crystal  space group  theory  result
orthorhombic Ge2 La5 Se2  Cmce  r2SCAN+rVV10  electrons per atom (filled shells, La 5d) 2.2; band centre from the Fermi level (filled shells, La 5d) -2.12 eV; electrons per atom (filled shells, La 4f) 0.1; band centre from the Fermi level (filled shells, La 4f) -1.84 eV; electrons per atom (filled shells, Ge 4s) 1.3; band centre from the Fermi level (filled shells, Ge 4s) -8.04 eV
triclinic H1 I3 Ni1  P1̄  r2SCAN+U+rVV10  electrons per atom (filled shells, Ni 3d) 8.4; band centre from the valence band top (filled shells, Ni 3d) -3.88 eV; electrons per atom (filled shells, H 1s) 0.7; band centre from the valence band top (filled shells, H 1s) -5.33 eV; electrons per atom (filled shells, I 5p) 5.3; band centre from the valence band top (filled shells, I 5p) -2.12 eV
cubic Fe1 Mn1 Ni1 Sn1  F4̄3m  DFT-r2SCAN  electrons per atom (filled shells, Mn 3d) 5.7; band centre from the Fermi level (filled shells, Mn 3d) -2.60 eV; electrons per atom (filled shells, Fe 3d) 7.0; band centre from the Fermi level (filled shells, Fe 3d) -1.76 eV; electrons per atom (filled shells, Ni 3d) 8.9; band centre from the Fermi level (filled shells, Ni 3d) -2.12 eV
monoclinic La3 N1 Se2  C2/c  r2SCAN+rVV10  electrons per atom (filled shells, Se 4p) 4.4; band centre from the Fermi level (filled shells, Se 4p) -4.12 eV
tetragonal Am1 Po6 Tl9  I4/m  r2SCAN+rVV10  electrons per atom (filled shells, Tl 6p) 1.2; band centre from the Fermi level (filled shells, Tl 6p) -3.37 eV; electrons per atom (filled shells, Po 6p) 4.2; band centre from the Fermi level (filled shells, Po 6p) -1.69 eV
matlockite-type europium oxychloride  -  DFT-r2SCAN  electrons per atom (filled shells, Cl 3p) 5.4; band centre from the Fermi level (filled shells, Cl 3p) -2.50 eV
high-temperature monoclinic bismuth phosphate  -  DFT-r2SCAN  electrons per atom (filled shells, O 2p) 5.0; band centre from the valence band top (filled shells, O 2p) -2.86 eV
tetragonal As4 Au3 Mg1 Sr2  P4̄m2  DFT-r2SCAN  electrons per atom (filled shells, Au 5d) 9.7; band centre from the Fermi level (filled shells, Au 5d) -5.13 eV; electrons per atom (filled shells, As 4s) 1.8; band centre from the Fermi level (filled shells, As 4s) -11.27 eV; electrons per atom (filled shells, As 4p) 4.2; band centre from the Fermi level (filled shells, As 4p) -3.57 eV
monoclinic Br6 Cs3 La1  C2/c  r2SCAN+rVV10  electrons per atom (filled shells, Cs 5p) 6.0; band centre from the valence band top (filled shells, Cs 5p) -6.51 eV; electrons per atom (filled shells, La 5d) 1.6; electrons per atom (filled shells, La 4f) 0.2; band centre from the valence band top (filled shells, La 4f) -0.60 eV; electrons per atom (filled shells, Br 4p) 5.6
tetragonal Al1 Ga1 Sr1 Zn2  I4mm  DFT-r2SCAN  electrons per atom (filled shells, Zn 3d) 10; band centre from the Fermi level (filled shells, Zn 3d) -7.41 eV; electrons per atom (filled shells, Ga 4s) 1.5; band centre from the Fermi level (filled shells, Ga 4s) -6.37 eV; electrons per atom (filled shells, Ga 4p) 3.2; band centre from the Fermi level (filled shells, Ga 4p) -2.28 eV
RbK4At5  Immm  r2SCAN+rVV10  electrons per atom (filled shells, Rb 4p) 6.0; band centre from the valence band top (filled shells, Rb 4p) -9.80 eV; electrons per atom (filled shells, K 3p) 6.0; band centre from the valence band top (filled shells, K 3p) -12.67 eV; electrons per atom (filled shells, At 6p) 5.7; band centre from the valence band top (filled shells, At 6p) -0.61 eV
Mn2Pd9Bi  P4/mmm  DFT-r2SCAN  electrons per atom (filled shells, Bi 6p) 2.9; band centre from the Fermi level (filled shells, Bi 6p) -4.61 eV
rhombohedral Ca2 Cu1 Ni3  R3̄m  DFT-r2SCAN  electrons per atom (filled shells, Ni 3d) 9.0; band centre from the Fermi level (filled shells, Ni 3d) -1.51 eV; electrons per atom (filled shells, Cu 3d) 9.8; band centre from the Fermi level (filled shells, Cu 3d) -3.23 eV
orthorhombic Ag2 Cl4 Cs1 Na1  I222  r2SCAN+rVV10  electrons per atom (filled shells, Cs 5p) 6.0; band centre from the valence band top (filled shells, Cs 5p) -7.19 eV; electrons per atom (filled shells, Ag 4d) 9.8; band centre from the valence band top (filled shells, Ag 4d) -2.76 eV; electrons per atom (filled shells, Cl 3p) 5.7; band centre from the valence band top (filled shells, Cl 3p) -2.72 eV
triclinic In1 O8 V3  P1  r2SCAN+U  electrons per atom (filled shells, O 2p) 4.8; band centre from the valence band top (filled shells, O 2p) -4.05 eV
tetragonal Cu1 Hf4 Mn1  P4/mmm  DFT-r2SCAN  electrons per atom (filled shells, Hf 5d) 3.2; band centre from the Fermi level (filled shells, Hf 5d) -1.75 eV; electrons per atom (filled shells, Mn 3d) 5.5; band centre from the Fermi level (filled shells, Mn 3d) -2.79 eV; electrons per atom (filled shells, Cu 3d) 9.6; band centre from the Fermi level (filled shells, Cu 3d) -3.54 eV
cubic Ir7 Si1  Fm3̄m  DFT-r2SCAN  electrons per atom (filled shells, Ir 5d) 7.9; band centre from the Fermi level (filled shells, Ir 5d) -3.82 eV; electrons per atom (filled shells, Si 3p) 2.7; band centre from the Fermi level (filled shells, Si 3p) -5.74 eV
monoclinic As1 Cd1 Sb1 Sn1  Cc  r2SCAN+rVV10  electrons per atom (filled shells, Cd 4d) 10; band centre from the Fermi level (filled shells, Cd 4d) -8.75 eV; electrons per atom (filled shells, Sn 5s) 1.4; band centre from the Fermi level (filled shells, Sn 5s) -8.04 eV; electrons per atom (filled shells, Sn 5p) 2.3; electrons per atom (filled shells, Sb 5s) 1.7
hexagonal Al3 C5 Zr3  P6₃/mmc  DFT-r2SCAN  electrons per atom (filled shells, Zr 4d) 2.8; electrons per atom (filled shells, Al 3p) 1.5; electrons per atom (filled shells, C 2p) 3.6; band centre from the Fermi level (filled shells, C 2p) -3.52 eV
orthorhombic Cd1 Cl1 H1 S1  Pmn2₁  DFT-r2SCAN  electrons per atom (filled shells, Cd 4d) 10; band centre from the valence band top (filled shells, Cd 4d) -7.49 eV; electrons per atom (filled shells, H 1s) 0.5; band centre from the valence band top (filled shells, H 1s) -4.69 eV; electrons per atom (filled shells, S 3p) 4.9; band centre from the valence band top (filled shells, S 3p) -2.46 eV
Ni(NH3)6(I3)2  C2/c  r2SCAN+U+rVV10  electrons per atom (filled shells, Ni 3d) 8.3; band centre from the valence band top (filled shells, Ni 3d) -2.47 eV; electrons per atom (filled shells, N 2p) 4.3; band centre from the valence band top (filled shells, N 2p) -5.77 eV; electrons per atom (filled shells, H 1s) 0.5; band centre from the valence band top (filled shells, H 1s) -7.05 eV
monoclinic Ce1 P2 S7 Tl2  P2₁/c  r2SCAN+rVV10  electrons per atom (filled shells, P 3p) 2.8; electrons per atom (filled shells, S 3p) 4.5; band centre from the valence band top (filled shells, S 3p) -3.33 eV
trigonal Ga3 Mo2 Zn9  P3̄m1  DFT-r2SCAN  electrons per atom (filled shells, Ga 4p) 2.4; band centre from the Fermi level (filled shells, Ga 4p) -4.27 eV
monoclinic S4 Ti1 Zr2  C2/m  DFT-r2SCAN  electrons per atom (filled shells, Zr 4d) 3.0; electrons per atom (filled shells, Ti 3d) 2.8; band centre from the Fermi level (filled shells, Ti 3d) -2.35 eV; electrons per atom (filled shells, S 3p) 4.6; band centre from the Fermi level (filled shells, S 3p) -4.58 eV